DFT results

| compound | symmetry | case | functional | remark | result |
|---|---|---|---|---|---|
| trigonal Co$_2$Ge$_2$ScZn (11$\bar{2}$0) surface | P$\bar{3}$m1, trigonal | 5.9-Å-thick slab | DFT-r2SCAN | - | mean nearest-neighbour (NN) spacing 2.417 angstrom; z$_{max}$ − z$_{min}$ of the slab's atomic positions 4.319 angstrom; minimum atomic pair distance r$_{min}$ 2.313 angstrom |
| orthorhombic Fe$_5$Ga$_3$ | Cmmm, orthorhombic | neutral hydrogen in an interstitial position (H$_{\mathrm{i}}$), supercell size: 32 atoms | DFT-PBEsol | - | DOS near E$_F$ (about ±0.4 eV) 0.877 states/eV per atom; spin polarization near the Fermi level -56.89 %; net spin magnetic moment per cell 38.05 Bohr magnetons; largest local magnetic moment (spin contribution) 2.082 Bohr magnetons |
| double perovskite BiCl$_6$Cs$_2$Na | - | neutral cesium monovacancy (VCs), supercell size: 30 atoms | DFT-r2SCAN | - | mean outward displacement of first-shell atoms from the defect site 0.100 angstrom; maximum displacement of a host atom from its unrelaxed position 0.161 angstrom |
| monoclinic AlTe | C2/m, monoclinic | - | r2SCAN+rVV10 | - | average volume per atom 31.4 A^3/atom |
| Ag2V3S6Te | P-62m | - | DFT-PBEsol | - | E$_f$ -0.83 eV/atom |
| rhombohedral FeO$_6$Rb$_2$Se$_2$ | R$\bar{3}$m, rhombohedral | - | DFT-PBEsol | - | largest local magnetic moment (spin contribution) 3.493 Bohr magnetons |
| orthorhombic AsBiS$_3$ (010) surface | Pnma, orthorhombic | 5.7-Å-thick slab | HISS | - | calculated energy band gap 2.01 eV |
| In3NPSb | Cm | neutral P-on-N antisite (site 2 of 2), 36-atom cell | DFT-r2SCAN | - | mean outward displacement of first-shell atoms from the defect site 0.309 angstrom; maximum displacement of a host atom from its unrelaxed position 0.353 angstrom |
| tetragonal AlLiS$_2$ | I$\bar{4}$2d, tetragonal | - | SCAN+rVV10 | - | average volume per atom 19.5 A^3/atom |
| SrCaMoAgO6 | Cm | - | PET-OMat-S (machine-learned potential) | - | highest Γ-point phonon frequency of the simulation cell 716.6 cm^-1 |
| monoclinic ordered LaTe$_{0.5}$Se$_{0.25}$S$_{0.25}$ | P2/m, monoclinic | iodine-for-selenium substitution (ISe), 1-in-4 replacement | DFT-HSE06 | doubtful: the average over energy may be far from the value at the Fermi level itself, and can even change the other way | DOS near E$_F$ (about ±0.4 eV) 0.405 states/eV per atom |
| orthorhombic ordered Ta$_{0.25}$Nb$_{0.75}$N | Imm2, orthorhombic | - | revTPSS | - | DOS near E$_F$ (about ±0.4 eV) 0.132 states/eV per atom |
| monoclinic S$_2$Se$_4$Zr$_3$ | C2/m, monoclinic | 2D form, 3-layer stack | r2SCAN+D3(BJ) | - | E$_{vac}$ − E$_{CBM}$ 5.25 eV |
| orthorhombic BaS$_3$V (010) surface | Cmc2$_1$, orthorhombic | 17.1-Å-thick slab | HSEsol | - | net magnetization 0.16 μB/atom |
| tetragonal AgAlTe$_4$Zn$_2$ | I$\bar{4}$2m, tetragonal | indium-for-aluminum substitution (InAl), 1-in-4 replacement | N12 | - | substitutional energy 0.20 eV |
| rhombohedral CdGaSbSe (11$\bar{2}$0) surface | R3m, rhombohedral | 15.1-Å-thick slab | HISS+SOC | - | E$_{vac}$ − E$_{CBM}$ 3.78 eV |
| Ag23AuSn8 | P4/mmm | - | DFT-PBEsol | doubtful | DOS near E$_F$ (about ±0.4 eV) 0.287 states/eV per atom |
| GaAs | - | Br dopant on an As site, 1 out of 27 | DFT-r2SCAN | doubtful | substitutional energy 1.86 eV |
| MgYRh4Sb2 | R-3m | - | DFT (LDA) | doubtful: it includes the strain energy of another functional's geometry | E$_f$ -0.57 eV/atom |
| tetragonal Pd$_8$Rh | I4/mmm, tetragonal | neutral hydrogen in an interstitial position (H$_{\mathrm{i}}$), supercell size: 27 atoms | HSEsol | - | DOS near E$_F$ (about ±0.4 eV) 1.211 states/eV per atom |
| CaCu2O4 | Pmna | - | TPSS | doubtful: it includes the strain energy of another functional's geometry | E$_f$ -1.24 eV/atom |
| tetragonal In$_3$Sc$_{12}$Ti | P4/mmm, tetragonal | aluminum-for-indium substitution (AlIn) (site 1 of 2), 1-in-6 replacement | DFT-r2SCAN | - | DOS near E$_F$ (about ±0.4 eV) 1.328 states/eV per atom |
| rhombohedral Cl$_2$GeY$_2$ | R$\bar{3}$m, rhombohedral | 2D form, 2-layer stack | HSE12s | - | E$_{vac}$ − E$_{CBM}$ 3.98 eV |
| tetragonal AlAu$_4$Y$_5$ (101) surface | P4/mmm, tetragonal | 13.9-Å-thick slab | DFT-HSE06 | - | DOS near E$_F$ (about ±0.2 eV) 0.563 states/eV per atom |